Simulation summary

At the DD-PBE0 on HSE06 geometries level, a Mo dopant on an Al site (Mo_Al) in w-AlN (charge state +1, S = 1, approximately C_3v symmetry) shows a total spin population on the Al atoms of 0.12 electrons, a total spin population on the Mo atoms of 1.56 electrons and a total spin population on the N atoms of 0.32 electrons.

At the r²SCAN on HSE06 geometries level, F on O's site next to N on O's site in α-Al2O3 (R-3c) (charge +1, spin 1/2, about C1 symmetry) shows a total spin population on the Al atoms of 0.03 electrons, a total spin population on the F atoms of 0.00 electrons, a total spin population on the N atoms of 0.80 electrons and a total spin population on the O atoms of 0.18 electrons.

According to r²SCAN on HSE06 geometries, an Al–H defect pair (Al_Hf–H_i) in o-HfO2 (Pca2_1) (charge state +1, total spin 1/2, approximate point group C1) (remark: a lower, rearranged state exists; the electron may be partly the host's own) has a total spin population on the Al atoms of 0.00 electrons, a total spin population on the H atoms of 0.00 electrons, a total spin population on the Hf atoms of -0.03 electrons and a total spin population on the O atoms of 1.03 electrons.

At the r²SCAN on HSE06 geometries level, an Al–Si defect pair (Al_Ge–Si_Ge) in alpha-quartz GeO2 (P3_121) (net charge +1, spin quantum number 1, approx. C1 local symmetry) shows a total spin population on the Al atoms of -0.02 electrons, a total spin population on the Ge atoms of -0.02 electrons, a total spin population on the O atoms of 2.06 electrons and a total spin population on the Si atoms of -0.02 electrons.